First-principles data

According to transition-state theory on HSE06-D3(BJ)//r2SCAN+rVV10, the reaction [C2H3O2]* + MoO2Cl2 → Cl* + [C2H3O2]MoO2Cl at a full inhibitor layer of acetic acid (bound by AcOH + NH2* → C2H3O2* + NH3; 4.3 per nm²), less one molecule per cell, on amorphous Si3N4 with 4.3 NH2 and 4.3 NH per nm² (1.16 nm² cell, gas at 10 Pa) (remark: not checked against measurements; from a constrained structure, not a true saddle; its edge-sharing tetrahedra may be unusually reactive; one patch of a glass that a learned potential made; the slab has a lower form; with estimated vibrations) has a log10 of the net rate per site in s⁻¹, ignoring competing reactions (250 °C) of -5.8, a log10 of the net rate per site in s⁻¹, ignoring competing reactions (400 °C) of -4.4 and a log10 of the net rate per site in s⁻¹, ignoring competing reactions (550 °C) of -3.6.

At the transition-state theory on rev-vdW-DF2//r2SCAN+rVV10 level, the reaction CCTBA → Co2(CO)6* + C6H10* (CCTBA = dicobalt hexacarbonyl tert-butylacetylene) on clean (0001) surface of ruthenium (1.01 nm² cell, gas at 10 Pa) (remark: this method missed its lab check on sticking probabilities; a higher saddle may lie on the way; crowded by its periodic images; other bonds change too; the adsorbed molecule has a nearly broken bond; the product can fall back, so it assumes a further step that takes 1 s; the saddle covers only part of the step; the saddle may be that of another motion; with estimated vibrations) shows a log10 of the net rate per site in s⁻¹, ignoring competing reactions (150 °C) of 3.5, a log10 of the net rate per site in s⁻¹, ignoring competing reactions (250 °C) of 2.9, a log10 of the net rate per site in s⁻¹, ignoring competing reactions (350 °C) of 2.5 and a log10 of the net rate per site in s⁻¹, ignoring competing reactions (450 °C) of 2.3.

At the transition-state theory on optB88-vdW//r2SCAN+rVV10 level, the reaction O-H* + MoCp2H2 → O-MoH(C5H5)2* + H2 (MoCp2H2 = bis(cyclopentadienyl)dihydridomolybdenum) at a full inhibitor layer of (dimethylamino)trimethylsilane (bound by SiMe3(NMe2) + H* → SiC3H9* + C2H7N; 2.8 per nm²) on amorphous SiO2 with 4.1 OH per nm² (1.45 nm² cell, gas at 10 Pa) (remark: not checked against measurements; from a constrained structure, not a true saddle; one patch of a glass that a learned potential made; the slab has a lower form; with estimated vibrations) shows a log10 of the net rate per site in s⁻¹, ignoring competing reactions (150 °C) of -33.8, a log10 of the net rate per site in s⁻¹, ignoring competing reactions (250 °C) of -27.4 and a log10 of the net rate per site in s⁻¹, ignoring competing reactions (350 °C) of -23.1.

At the transition-state theory on r2SCAN+rVV10 level, the reaction TiCl4 → TiCl2* + Cl* + Cl* (in which further bonds part too) on clean (110) surface of tungsten (1.13 nm² cell, gas at 10 Pa) (remark: this method missed its lab check on sticking probabilities; an upper limit; no saddle was found; other bonds change too) shows a log10 of the net rate per site in s⁻¹, ignoring competing reactions (150 °C) of 4.3, a log10 of the net rate per site in s⁻¹, ignoring competing reactions (250 °C) of 4.2, a log10 of the net rate per site in s⁻¹, ignoring competing reactions (350 °C) of 4.2 and a log10 of the net rate per site in s⁻¹, ignoring competing reactions (450 °C) of 4.2.

At the transition-state theory on rev-vdW-DF2//r2SCAN+rVV10 level, the reaction Mo(NMe2)3* + H2 → MoH(NMe2)2* + HNMe2 on amorphous Al₂O₃ at a coverage of 7.2 OH/nm² after conversion of one O-H* site to O-Mo(NMe₂)₃* by Mo(NMe₂)₄ with release of HNMe₂ (1.11 nm² cell, gas at 10 Pa) (remark: not checked against measurements; a spin crossing wasn't calculated; a structure isn't fully relaxed; its electronic state is in doubt; one patch of a glass that a learned potential made; the path was followed in a higher electronic state; the precursor's own reaction is doubtful; the slab has a lower form) shows a log10 of the net rate per site in s⁻¹, ignoring competing reactions (150 °C) of -5.5, a log10 of the net rate per site in s⁻¹, ignoring competing reactions (250 °C) of -3.4, a log10 of the net rate per site in s⁻¹, ignoring competing reactions (350 °C) of -2.4 and a log10 of the net rate per site in s⁻¹, ignoring competing reactions (450 °C) of -1.6.

At the transition-state theory on HSE06-D3(BJ)//r2SCAN+rVV10 level, the reaction [C2H5O]* + MoCl5 → Cl* + [C2H5O]MoCl4 at a full inhibitor layer of ethanol (bound by EtOH + OH* → C2H5O* + H2O; 5.9 per nm²) on a-HfO₂ (6.7 OH/nm²) (1.19 nm² cell, gas at 10 Pa) (remark: not checked against measurements; an unconfirmed saddle; its electronic state is in doubt; one patch of a glass that a learned potential made; with estimated vibrations) shows a log10 of the net rate per site in s⁻¹, ignoring competing reactions (250 °C) of -6.1, a log10 of the net rate per site in s⁻¹, ignoring competing reactions (400 °C) of -5.2 and a log10 of the net rate per site in s⁻¹, ignoring competing reactions (550 °C) of -4.6.

At the transition-state theory on rev-vdW-DF2//r2SCAN+rVV10 level, the reaction MoOCl4 → MoCl4* + O* at a full inhibitor layer of butanethiol (bound by BuSH → C4H9S* + ½ H2; 5.9 per nm²) on clean (110) surface of molybdenum (1.54 nm² cell, gas at 10 Pa) (remark: not checked against measurements; each molecule is taken to wait as the bound ion; from a constrained structure, not a true saddle; the adsorbed precursor is ionized, so this holds only at about one per cell; the inhibitors move aside, over an unknown barrier; the product can fall back, so it assumes a further step that takes 1 s; the top may be a constrained point on the way into the layer; with estimated vibrations) shows a log10 of the net rate per site in s⁻¹, ignoring competing reactions (250 °C) of -1.9, a log10 of the net rate per site in s⁻¹, ignoring competing reactions (400 °C) of -2.6 and a log10 of the net rate per site in s⁻¹, ignoring competing reactions (550 °C) of -4.5.

According to transition-state theory on r2SCAN+rVV10, the reaction [CH3O]* + Ru(tmm)(CO)3 → [CH3O]Ru(tmm)(CO)2* + CO (Ru(tmm)(CO)3 = tricarbonyl(trimethylenemethane)ruthenium) at a full inhibitor layer of trimethoxy(propyl)silane (bound by Si(nPr)(OMe)3 → SiC5H13O2* + CH3O*; 1.7 per nm²), less one molecule per cell, on bare (100) face of TiN (1.78 nm² cell, gas at 10 Pa) (remark: not checked against measurements; a spectator ligand has slipped on or left its metal; from a constrained structure, not a true saddle; with estimated vibrations) has a log10 of the net rate per site in s⁻¹, ignoring competing reactions (150 °C) of -11.8, a log10 of the net rate per site in s⁻¹, ignoring competing reactions (250 °C) of -7.1 and a log10 of the net rate per site in s⁻¹, ignoring competing reactions (350 °C) of -5.3.